Simulation summary

When Heusler Ga2IrLi (Fuchs–Sondheimer p = 0, no grain-boundary scattering, averaged over orientations) is calculated with r2SCAN + a Boltzmann size-effect model (remark: not checked against measurements; its bulk resistivity comes from a calculation that missed its lab check), the line resistivity at 295 K (5 nm CD, aspect ratio 1) is 33.8 μΩ·cm, the line resistivity at 295 K (10 nm CD, aspect ratio 1) is 25.4 μΩ·cm, the line resistivity at 295 K (20 nm CD, aspect ratio 1) is 21.3 μΩ·cm and the line resistivity at 295 K (50 nm CD, aspect ratio 1) is 19.0 μΩ·cm.
When NiAs-type platinum monobismuthide (single-crystalline, (10-11) top surface, in-plane current with I ⟂ [-12-10], specularity parameter p = 0 at all surfaces) is calculated with r2SCAN + a Boltzmann size-effect model (remark: not checked against measurements; its bulk resistivity comes from a calculation that missed its lab check), the line resistivity at 295 K (5 nm CD, aspect ratio 1) is 38.2 μΩ·cm, the line resistivity at 295 K (10 nm CD, aspect ratio 1) is 25.1 μΩ·cm and the line resistivity at 295 K (20 nm CD, aspect ratio 1) is 18.7 μΩ·cm.
We ran r2SCAN + a Boltzmann size-effect model on SrAg2Ge2 in I4/mmm (averaged over orientations, single crystal with fully diffuse surfaces) (remark: not checked against measurements; its bulk resistivity comes from a calculation that missed its lab check) and found that its line resistivity at 295 K (5 nm CD, aspect ratio 1) is 46.0 μΩ·cm, its line resistivity at 295 K (10 nm CD, aspect ratio 1) is 29.6 μΩ·cm, its line resistivity at 295 K (20 nm CD, aspect ratio 1) is 21.2 μΩ·cm and its line resistivity at 295 K (50 nm CD, aspect ratio 1) is 16.3 μΩ·cm.
When Ti3B4 in Immm, orthorhombic (single-crystalline, (001) top surface, in-plane current with I ⟂ [100], specularity parameter p = 0 at all surfaces) is calculated with r2SCAN + a Boltzmann size-effect model (remark: not checked against measurements; its bulk resistivity comes from a calculation that missed its lab check), the line resistivity at 295 K (5 nm CD, aspect ratio 1) is 60.5 μΩ·cm, the line resistivity at 295 K (10 nm CD, aspect ratio 1) is 38.6 μΩ·cm and the line resistivity at 295 K (20 nm CD, aspect ratio 1) is 27.3 μΩ·cm.
We ran r2SCAN + a Boltzmann size-effect model on ordered Mg0.5Zn0.5Ag in Fm-3m, cubic (single-crystalline, (111) top surface, I ∥ [10-1], specularity parameter p = 0 at all surfaces) (remark: not checked against measurements; its bulk resistivity comes from a calculation that missed its lab check) and found that its line resistivity at 295 K (5 nm CD, aspect ratio 1) is 24.2 μΩ·cm, its line resistivity at 295 K (10 nm CD, aspect ratio 1) is 14.3 μΩ·cm and its line resistivity at 295 K (20 nm CD, aspect ratio 1) is 9.30 μΩ·cm.
When RhTi2 in I4/mmm, tetragonal (single-crystalline, (101) top surface, in-plane current with I ⟂ [010], specularity parameter p = 0 at all surfaces) is calculated with r2SCAN + a Boltzmann size-effect model (remark: not checked against measurements; its bulk resistivity comes from a calculation that missed its lab check), the line resistivity at 295 K (5 nm CD, aspect ratio 1) is 68.8 μΩ·cm, the line resistivity at 295 K (10 nm CD, aspect ratio 1) is 41.5 μΩ·cm and the line resistivity at 295 K (20 nm CD, aspect ratio 1) is 27.6 μΩ·cm.
When CaCu5-type LaCu5 in P6/mmm ((0001) top surface, current along [11-20], single crystal with fully diffuse surfaces) is calculated with r2SCAN + a Boltzmann size-effect model (remark: not checked against measurements; its bulk resistivity comes from a calculation that missed its lab check; the phonons aren't converged), the line resistivity at 295 K (5 nm CD, aspect ratio 1) is 59.0 μΩ·cm, the line resistivity at 295 K (10 nm CD, aspect ratio 1) is 46.2 μΩ·cm and the line resistivity at 295 K (20 nm CD, aspect ratio 1) is 39.7 μΩ·cm.
We ran r2SCAN with spin–orbit coupling + a Boltzmann size-effect model on Rh3Sc in Pm-3m, cubic (Fuchs–Sondheimer p = 0, no grain-boundary scattering, averaged over orientations) (remark: not checked against measurements; its bulk resistivity comes from a calculation that missed its lab check) and found that its line resistivity at 295 K (5 nm CD, aspect ratio 1) is 31.0 μΩ·cm, its line resistivity at 295 K (10 nm CD, aspect ratio 1) is 23.1 μΩ·cm, its line resistivity at 295 K (20 nm CD, aspect ratio 1) is 19.1 μΩ·cm and its line resistivity at 295 K (50 nm CD, aspect ratio 1) is 16.8 μΩ·cm.
We ran r2SCAN + a Boltzmann size-effect model on Ni2ScSi2 in I4/mmm, tetragonal (single-crystalline, (101) top surface, I ∥ [010], specularity parameter p = 0 at all surfaces) (remark: not checked against measurements; its bulk resistivity comes from a calculation that missed its lab check) and found that its line resistivity at 295 K (5 nm CD, aspect ratio 1) is 48.0 μΩ·cm, its line resistivity at 295 K (10 nm CD, aspect ratio 1) is 34.0 μΩ·cm and its line resistivity at 295 K (20 nm CD, aspect ratio 1) is 27.0 μΩ·cm.
We ran r2SCAN + a Boltzmann size-effect model on rock-salt yttrium monosulfide in Fm-3m, cubic (single-crystalline, (001) top surface, I ∥ [110], specularity parameter p = 0 at all surfaces) (remark: not checked against measurements; its bulk resistivity comes from a calculation that missed its lab check) and found that its line resistivity at 295 K (5 nm CD, aspect ratio 1) is 43.4 μΩ·cm, its line resistivity at 295 K (10 nm CD, aspect ratio 1) is 32.9 μΩ·cm and its line resistivity at 295 K (20 nm CD, aspect ratio 1) is 28.0 μΩ·cm.
When D022 Al3Nb in I4/mmm ((101) top surface, current in that plane and perpendicular to [010], single crystal with fully diffuse surfaces, D022 structure) is calculated with r2SCAN + a Boltzmann size-effect model (remark: not checked against measurements; its bulk resistivity comes from a calculation that missed its lab check), the line resistivity at 295 K (5 nm CD, aspect ratio 1) is 158 μΩ·cm, the line resistivity at 295 K (10 nm CD, aspect ratio 1) is 94.3 μΩ·cm and the line resistivity at 295 K (20 nm CD, aspect ratio 1) is 60.1 μΩ·cm.
We ran r2SCAN + a Boltzmann size-effect model on B2 ScCu in Pm-3m ((111) top surface, current in that plane and perpendicular to [10-1], single crystal with fully diffuse surfaces) (remark: not checked against measurements; its bulk resistivity comes from a calculation that missed its lab check) and found that its line resistivity at 295 K (5 nm CD, aspect ratio 1) is 42.0 μΩ·cm, its line resistivity at 295 K (10 nm CD, aspect ratio 1) is 31.6 μΩ·cm and its line resistivity at 295 K (20 nm CD, aspect ratio 1) is 26.8 μΩ·cm.
We ran r2SCAN + a Boltzmann size-effect model on AlScAg2 in Fm-3m, cubic (single-crystalline, (110) top surface, I ∥ [1-10], specularity parameter p = 0 at all surfaces) (remark: not checked against measurements; its bulk resistivity comes from a calculation that missed its lab check) and found that its line resistivity at 295 K (5 nm CD, aspect ratio 1) is 49.9 μΩ·cm, its line resistivity at 295 K (10 nm CD, aspect ratio 1) is 32.7 μΩ·cm and its line resistivity at 295 K (20 nm CD, aspect ratio 1) is 24.4 μΩ·cm.
When D022 HfAl3 (J ⟂ [010] within the (101) surface plane, single crystal, diffuse surfaces with p = 0, Strukturbericht D0_22) is calculated with r2SCAN + a Boltzmann size-effect model (remark: not checked against measurements; its bulk resistivity comes from a calculation that missed its lab check), the line resistivity at 295 K (5 nm CD, aspect ratio 1) is 41.6 μΩ·cm, the line resistivity at 295 K (10 nm CD, aspect ratio 1) is 25.6 μΩ·cm and the line resistivity at 295 K (20 nm CD, aspect ratio 1) is 17.5 μΩ·cm.
We ran r2SCAN with spin–orbit coupling + a Boltzmann size-effect model on Co2YB2 in I4/mmm, tetragonal (Fuchs–Sondheimer p = 0, no grain-boundary scattering, averaged over orientations) (remark: not checked against measurements; its bulk resistivity comes from a calculation that missed its lab check) and found that its line resistivity at 295 K (5 nm CD, aspect ratio 1) is 44.7 μΩ·cm, its line resistivity at 295 K (10 nm CD, aspect ratio 1) is 28.5 μΩ·cm, its line resistivity at 295 K (20 nm CD, aspect ratio 1) is 20.3 μΩ·cm and its line resistivity at 295 K (50 nm CD, aspect ratio 1) is 15.6 μΩ·cm.
When β-LiAl in Fd-3m (averaged over orientations, single crystal with fully diffuse surfaces) is calculated with RPBE + a Boltzmann size-effect model (remark: not checked against measurements; its bulk resistivity comes from a calculation that missed its lab check), the line resistivity at 295 K (5 nm CD, aspect ratio 1) is 102 μΩ·cm, the line resistivity at 295 K (10 nm CD, aspect ratio 1) is 68.9 μΩ·cm, the line resistivity at 295 K (20 nm CD, aspect ratio 1) is 51.9 μΩ·cm and the line resistivity at 295 K (50 nm CD, aspect ratio 1) is 41.7 μΩ·cm.
We ran r2SCAN + a Boltzmann size-effect model on InCu4Ca in F-43m, cubic (single-crystalline, (001) top surface, I ∥ [110], specularity parameter p = 0 at all surfaces) (remark: not checked against measurements; its bulk resistivity comes from a calculation that missed its lab check) and found that its line resistivity at 295 K (5 nm CD, aspect ratio 1) is 37.2 μΩ·cm, its line resistivity at 295 K (10 nm CD, aspect ratio 1) is 25.6 μΩ·cm and its line resistivity at 295 K (20 nm CD, aspect ratio 1) is 19.8 μΩ·cm.
We ran r2SCAN + a Boltzmann size-effect model on A15 trimolybdenum silicide in Pm-3n, cubic (single-crystalline, (111) top surface, in-plane current with I ⟂ [10-1], specularity parameter p = 0 at all surfaces) (remark: not checked against measurements; its bulk resistivity comes from a calculation that missed its lab check) and found that its line resistivity at 295 K (5 nm CD, aspect ratio 1) is 30.9 μΩ·cm, its line resistivity at 295 K (10 nm CD, aspect ratio 1) is 21.7 μΩ·cm and its line resistivity at 295 K (20 nm CD, aspect ratio 1) is 17.1 μΩ·cm.
When Cd2Lu in P6/mmm, hexagonal (Fuchs–Sondheimer p = 0, no grain-boundary scattering, averaged over orientations) is calculated with RPBE + a Boltzmann size-effect model (remark: not checked against measurements; its bulk resistivity comes from a calculation that missed its lab check; the phonons aren't converged; the lattice has imaginary phonons at 295 K in one or more functionals), the line resistivity at 295 K (5 nm CD, aspect ratio 1) is 39.8 μΩ·cm, the line resistivity at 295 K (10 nm CD, aspect ratio 1) is 28.0 μΩ·cm, the line resistivity at 295 K (20 nm CD, aspect ratio 1) is 22.1 μΩ·cm and the line resistivity at 295 K (50 nm CD, aspect ratio 1) is 18.8 μΩ·cm.
When Mo3Al8 in C2/m, monoclinic (single-crystalline, (010) top surface, in-plane current with I ⟂ [100], specularity parameter p = 0 at all surfaces) is calculated with r2SCAN + a Boltzmann size-effect model (remark: not checked against measurements; its bulk resistivity comes from a calculation that missed its lab check; it has a gap in HSE06, so may be no metal), the line resistivity at 295 K (5 nm CD, aspect ratio 1) is 977 μΩ·cm, the line resistivity at 295 K (10 nm CD, aspect ratio 1) is 591 μΩ·cm and the line resistivity at 295 K (20 nm CD, aspect ratio 1) is 388 μΩ·cm.
When Al3Ru2 in I4/mmm, tetragonal (single-crystalline, (110) top surface, I ∥ [1-10], specularity parameter p = 0 at all surfaces) is calculated with r2SCAN + a Boltzmann size-effect model (remark: not checked against measurements; its bulk resistivity comes from a calculation that missed its lab check), the line resistivity at 295 K (5 nm CD, aspect ratio 1) is 35.6 μΩ·cm, the line resistivity at 295 K (10 nm CD, aspect ratio 1) is 21.0 μΩ·cm and the line resistivity at 295 K (20 nm CD, aspect ratio 1) is 13.6 μΩ·cm.
We ran r2SCAN + a Boltzmann size-effect model on Li2RhAl in F-43m ((110) top surface, current in that plane and perpendicular to [1-10], single crystal with fully diffuse surfaces) (remark: not checked against measurements; its bulk resistivity comes from a calculation that missed its lab check) and found that its line resistivity at 295 K (5 nm CD, aspect ratio 1) is 29.3 μΩ·cm, its line resistivity at 295 K (10 nm CD, aspect ratio 1) is 18.2 μΩ·cm and its line resistivity at 295 K (20 nm CD, aspect ratio 1) is 12.5 μΩ·cm.
We ran r2SCAN + a Boltzmann size-effect model on CoW2B2 in Immm, orthorhombic (single-crystalline, (111) top surface, in-plane current with I ⟂ [1-10], specularity parameter p = 0 at all surfaces) (remark: not checked against measurements; its bulk resistivity comes from a calculation that missed its lab check) and found that its line resistivity at 295 K (5 nm CD, aspect ratio 1) is 55.0 μΩ·cm, its line resistivity at 295 K (10 nm CD, aspect ratio 1) is 38.8 μΩ·cm and its line resistivity at 295 K (20 nm CD, aspect ratio 1) is 30.9 μΩ·cm.
We ran r2SCAN + a Boltzmann size-effect model on AgPd5P in P4/mmm, tetragonal (Fuchs–Sondheimer p = 0, no grain-boundary scattering, averaged over orientations) (remark: not checked against measurements; its bulk resistivity comes from a calculation that missed its lab check) and found that its line resistivity at 295 K (5 nm CD, aspect ratio 1) is 35.6 μΩ·cm, its line resistivity at 295 K (10 nm CD, aspect ratio 1) is 22.5 μΩ·cm, its line resistivity at 295 K (20 nm CD, aspect ratio 1) is 15.8 μΩ·cm and its line resistivity at 295 K (50 nm CD, aspect ratio 1) is 11.8 μΩ·cm.